{"formula": "GaAs", "sg": "F-43m", "case": "Ni_i at the 90° As-core Shockley partial, Burgers vector 1/6⟨112⟩, line along ⟨110⟩, glide plane (111), core structure: glide set, with the double-period reconstruction, one defect per 16.0 Å of line", "xc": "r2SCAN", "remark": "not checked against measurements", "+1/0 charge-state transition energy in the bulk crystal, away from the dislocation, referenced to the bulk valence band edge [eV]": 0.17}
{"formula": "SiC", "sg": "P6_3mc", "case": "gallium replacing silicon at the carbon-core 90° Shockley partial basal dislocation, 4H polytype, Burgers vector 1/3⟨1-100⟩, line along ⟨11-20⟩, glide plane (0001), core structure: glide set, with the double-period reconstruction, one defect per 12.3 Å of line", "xc": "r2SCAN", "remark": "not checked against measurements", "0/-1 charge-state transition energy in the bulk crystal, away from the dislocation, referenced to the bulk valence band edge [eV]": 0.13}
{"formula": "Si", "sg": "Fd-3m", "case": "interstitial C at the perfect 60° dislocation, Burgers vector 1/2⟨110⟩, line along ⟨110⟩, glide plane (111), core structure: glide set, with a 5/7 ring and its core atoms paired along the line, one defect per 15.4 Å of line", "xc": "r2SCAN", "remark": "not checked against measurements", "+1/0 charge-state transition energy in the bulk crystal, away from the dislocation, referenced to the bulk valence band edge [eV]": 0.12, "0/-1 charge-state transition energy in the bulk crystal, away from the dislocation, referenced to the bulk valence band edge [eV]": 0.69}